Simulation summary

tantalum(III) nitride (space group No. 187), migration of the Pt interstitial; r2SCAN; Bader charge on Pt in the most stable configuration: -1.01 e; μ(Pt) in the lowest-energy state: 0 μ_B; ΔV_rel (ground state): 27.6 Å^3; shortest Pt-N distance in the lowest-energy state: 2.04 Å; shortest Pt-Ta distance in the lowest-energy state: 2.41 Å
Ta5N6 (space group No. 193), Pt substitutional on Ta, most stable of the symmetry-inequivalent sites; r2SCAN; q_Bader(Pt): 0.04 e; local magnetic moment on Pt: 0 μ_B; relaxation volume: 10.3 Å^3; nearest Pt–N separation: 1.93 Å
bare Pt(111) surface, surface Pt atom (bonded to 9 Pt, and to Cl and Ti of the adsorbate; 0.1 Å above the adsorbate-free surface's top heavy atom; one of 2 alike) beside the adsorbed product of the step TiCl4 → TiCl3* + Cl*, adsorption density 0.94 nm⁻²; r²SCAN on r²SCAN+rVV10 geometries (remark: the program warned about the relaxation's electronic state; the product may have lower forms); Pt Bader charge (ground state): -0.04 e; Bader charge on Pt in the core-hole state, including the charge of the hole: 0.02 e; initial-state ΔBE(Pt 4f7/2) range across like atoms (max − min): 0.20 eV
hydroxylated α-Al2O3(0001) (15.3 bridging OH/nm²), Pt atom (in a molecule with no bond to the surface; bonded to 8 C) of intact adsorbed Pt(MeCp)Me3, adsorption density 0.73 nm⁻²; r²SCAN on r²SCAN+rVV10 geometries; Pt Bader charge (ground state): 0.47 e; Bader charge on Pt in the core-hole state, including the charge of the hole: 0.44 e; Bader electrons gained by the adsorbate upon core-hole creation (overestimates the charge transfer): 0.06